DFT results

At the r2SCAN level, Ga4Al2N5Sb [P3m1] shows a calculated E_gap of 0.00 eV.
At the PBEsol level, Cu2CaSrAs2 [P-3m1] shows a calculated E_gap of 0.00 eV.
According to PBEsol, BaFr2Cl4 [I4/mmm] (lattice parameters set to Fr2PbCl4 values) has a calculated E_gap of 4.51 eV.
At the rev-vdW-DF2 level, PtSeSO8 [Cm] shows a calculated E_gap of 1.66 eV.